Simulation summary

Calculations on a (001) slab of Ge2MnNi2 (Cmcm) (14.9 Å film) with PBEsol (remark: doubtful: it includes the strain energy of another functional's geometry) yield a surface energy of 1.1 J/m².
With r²SCAN, we obtain for C substituting for N in TiMoN (C2/c) (1 in 10) a density of states within about 0.4 eV of the Fermi energy of 0.556 states/eV per atom.
Calculations on S3SeSn2 (C2/m) with r2SCAN+D3(BJ) yield a cell length a of 13.77 Å, a b-axis lattice constant of 3.703 Å, a unit-cell edge length c of 12.81 Å, a ρ_calc of 4.762 g/cm³, a mean distance to the closest neighbouring atom of 2.581 Å and a conventional unit cell angle β of 118.2 deg.
Calculations on CN2Ta3 (Ama2) with PBEsol yield a density of states within about 0.4 eV of the Fermi energy of 0.224 states/eV per atom.